Computed values

When BaPb3Ti4O12 [I4mm] (temperature: 300, bands: hse06, carriers: holes, doping: 19) is calculated with AMSET (r2SCAN's bands fitted to HSE06's, with spin-orbit coupling), the AMSET hole drift mobility at room temperature is 41 cm² V⁻¹ s⁻¹, the hole mobility μ<sub>h</sub> at room temperature along the second-highest-mobility axis (AMSET) is 50 cm² V⁻¹ s⁻¹, the POP share of the total hole scattering rate at room temperature (pure crystal) is 66 %, the inverse hole lifetime due to polar phonons in the impurity-free crystal at room temperature is 44.4 per ps, the hole mobility at p = 10¹⁹ cm⁻³ and 300 K (AMSET) is 62 cm² V⁻¹ s⁻¹ and the σ (p = 10¹⁹ cm⁻³, 300 K, AMSET) is 100 S/cm.